First-principles data

crystal & system & theory & remark & stable charge with the Fermi level at the VBM of Si [e] & stable charge with the Fermi level at the CBM of Si [e] \\
\hline
interstitial H near the Si(001)/SiO₂ interface & 2.7 Å from interface 1 in a-SiO₂, bonded to 1 O for q = +1 and to 1 Si for q = -1 & r²SCAN & one site in one model; shallow levels aren't counted; its depth differs with its charge & 1 & -1 \\
nitrogen replacing a dangling-bond silicon atom back-bonded to three silicon atoms close to the Si(001)–Si₂N₂O interface & 1.0 Å from interface 2 on the Si side & HISS & one site in one model; shallow levels aren't counted & 0.00 & -1 \\
interstitial H near the Si(111)/Si₃N₄ interface & 5.8 Å on the Si side of interface 1, coordinated by 2 Si at charge +1 and by 1 Si at charge -1 & HSE06 & one site in one model; shallow levels aren't counted & 1 & -1 \\
near-interfacial V_Si center in an Al₂O₃-on-Si(001) stack & 8.6 Å into the Si from interface 2, the lower (001) face of Si against Al2O3, at a site bonded to 4 Si & r²SCAN & one site in one model; shallow levels aren't counted; a broken-symmetry spin state & 1 & -1 \\
a Si dangling bond (backed by two N and one O) with As in place of the Si near the interface of Si4O5N2 on Si(001) & 4.1 Å into the amorphous Si4O5N2 from interface 1 & TASK & one site in one model; shallow levels aren't counted & 0.00 & -1 \\
O vacancy near the interface of HfO2/SiO2 on Si(001) (model 2) & 1.1 Å into amorphous HfO₂ from interface 3 (the second SiO₂/HfO₂ interface), site bonded to 2 Hf + 1 Si & HISS & one site in one model; shallow levels aren't counted; includes a wider rearrangement of the stack; a lower structure may be missing & 2 & 0.00 \\